Q: What does DFT (r2SCAN) give for the (20-1) surface of Tl2Ge2O7 (C2/m)?
A: The surface formation energy is 0.86 J/m².